{"compound": "indium nitride", "space_group": "F-43m", "system": "nickel dopant on an indium site (Ni_In), 3.7% Ni", "method": "BEEF-vdW", "remark": "doubtful: the moment doesn't fit the electron count, so bands are partly filled on this k-mesh", "total magnetization of the cell [Bohr magnetons]": 2.748, "largest single-site spin moment (m_max) [Bohr magnetons]": 1.553}
{"compound": "zirconia", "space_group": "P42/nmc", "system": "nickel dopant on a zirconium site (Ni_Zr), 1 in 8", "method": "PBEsol+SOC", "total magnetization of the cell [Bohr magnetons]": 3.927, "largest single-site spin moment (m_max) [Bohr magnetons]": 1.955, "largest absolute orbital contribution to an atom's magnetic moment [Bohr magnetons]": 0.115}
{"compound": "YAgPd6O8", "space_group": "Pm-3", "system": "nitrogen dopant on an oxygen site (N_O), 1 in 16", "method": "PBEsol", "remark": "doubtful: the moment doesn't fit the electron count, so bands are partly filled on this k-mesh", "total magnetization of the cell [Bohr magnetons]": 0.656, "largest single-site spin moment (m_max) [Bohr magnetons]": 0.231}
{"compound": "monoclinic gadolinium oxide", "space_group": "C2/m", "system": "arsenic dopant on an oxygen site (As_O) (site 3 of 5), 1 in 18", "method": "TASK", "total magnetization of the cell [Bohr magnetons]": 85, "largest single-site spin moment (m_max) [Bohr magnetons]": 6.775}
{"compound": "Mn2Cr3AlS8", "space_group": "R-3m", "system": "neutral sulfur vacancy (V_S) (next to 1 Al, 2 Cr and 1 Mn), 28-atom cell", "method": "HSE06", "total magnetization of the cell [Bohr magnetons]": 2, "largest single-site spin moment (m_max) [Bohr magnetons]": 4.670}
{"compound": "LiMnPO5", "space_group": "P-1", "system": "Si substituting for P, 1 in 4", "method": "r2SCAN+rVV10", "total magnetization of the cell [Bohr magnetons]": 1, "largest single-site spin moment (m_max) [Bohr magnetons]": 2.436}
{"compound": "GeCu2O4", "space_group": "C2/c", "system": "Zn substituting for Ge, 1 in 4", "method": "LDA+U", "total magnetization of the cell [Bohr magnetons]": 0.001, "largest single-site spin moment (m_max) [Bohr magnetons]": 0.514}
{"compound": "Tl3TiOF5", "space_group": "P1", "system": "Nb substituting for Ti, 1 in 4", "method": "r2SCAN", "total magnetization of the cell [Bohr magnetons]": 1}
{"compound": "sodalite-type Cd4Al6O12S", "system": "neutral aluminum vacancy (V_Al), 46-atom cell", "method": "r2SCAN", "total magnetization of the cell [Bohr magnetons]": 3, "largest single-site spin moment (m_max) [Bohr magnetons]": 0.600}
{"compound": "beryllium telluride", "space_group": "F-43m", "system": "rhodium dopant on a beryllium site (Rh_Be), 1 in 27", "method": "PBEsol", "remark": "doubtful: the moment doesn't fit the electron count, so bands are partly filled on this k-mesh", "total magnetization of the cell [Bohr magnetons]": 1.25, "largest single-site spin moment (m_max) [Bohr magnetons]": 0.525}
{"compound": "Li2NbO3", "space_group": "C2/m", "system": "vanadium dopant on a niobium site, 1 in 6", "method": "PBEsol", "total magnetization of the cell [Bohr magnetons]": 2}
{"compound": "double perovskite Sr2CoNbO6", "space_group": "Fm-3m", "system": "neutral niobium on the cobalt site (Nb_Co), 40-atom cell", "method": "PBEsol", "total magnetization of the cell [Bohr magnetons]": 2, "largest single-site spin moment (m_max) [Bohr magnetons]": 0.596}
{"compound": "LiCu2TaSe4", "space_group": "P-42m", "system": "arsenic dopant on a selenium site (As_Se), 1 in 16", "method": "mBEEF", "total magnetization of the cell [Bohr magnetons]": 1, "largest single-site spin moment (m_max) [Bohr magnetons]": 0.209}
{"compound": "FrCu3S2", "space_group": "P-3m1", "system": "neutral O interstitial, 36-atom cell", "method": "PBEsol", "remark": "doubtful: the moment doesn't fit the electron count, so bands are partly filled on this k-mesh", "total magnetization of the cell [Bohr magnetons]": 1.773, "largest single-site spin moment (m_max) [Bohr magnetons]": 0.395}
{"compound": "YInAl6N8", "space_group": "Pm", "system": "neutral N vacancy (site 2 of 8), 32-atom cell", "method": "PBEsol", "remark": "doubtful", "total magnetization of the cell [Bohr magnetons]": 0.480, "largest single-site spin moment (m_max) [Bohr magnetons]": 0.035}
{"compound": "Sc7CoBr12", "space_group": "R-3", "system": "selenium dopant on a bromine site (Se_Br) (site 1 of 2), 4.17% Se", "method": "PBEsol", "total magnetization of the cell [Bohr magnetons]": 0.996, "largest single-site spin moment (m_max) [Bohr magnetons]": 0.066}